a collision-limit estimate on r2SCAN-D4//PBE0-D3(BJ) predicts that the gas-phase reaction AlH3(py) → AlH3 + pyridine (py: pyridine) (remark: not checked against measurements) has a maximum possible log10 k∞ at 200 °C, k∞ in s⁻¹ of 2.6, a maximum possible log10 k∞ at 300 °C, k∞ in s⁻¹ of 5.1 and a maximum possible log10 k∞ at 400 °C, k∞ in s⁻¹ of 6.9.
a collision-limit estimate on PBE0-D3(BJ) predicts that the gas-phase reaction BMe2(SiCl3) → BMe2 + SiCl3 (remark: not checked against measurements) has a maximum possible log10 k∞ at 200 °C, k∞ in s⁻¹ of -20.2, a maximum possible log10 k∞ at 300 °C, k∞ in s⁻¹ of -13.3 and a maximum possible log10 k∞ at 400 °C, k∞ in s⁻¹ of -8.4.
a collision-limit estimate on r2SCAN-D4//PBE0-D3(BJ) gives the gas-phase reaction Hf(NMe2)(OMe)3 → Hf(OMe)3 + NMe2 (remark: not checked against measurements) a maximum possible log10 k∞ at 200 °C, k∞ in s⁻¹ of -18.9, a maximum possible log10 k∞ at 300 °C, k∞ in s⁻¹ of -12.2 and a maximum possible log10 k∞ at 400 °C, k∞ in s⁻¹ of -7.5.
a collision-limit estimate on CCSD(T)//PBE0-D3(BJ) predicts that the gas-phase reaction IrF → Ir + F (remark: not checked against measurements; spin-orbit coupling is treated only roughly; the program warned about an electronic state) has a maximum possible log10 k∞ at 200 °C, k∞ in s⁻¹ of -23.8, a maximum possible log10 k∞ at 300 °C, k∞ in s⁻¹ of -16.9 and a maximum possible log10 k∞ at 400 °C, k∞ in s⁻¹ of -12.1.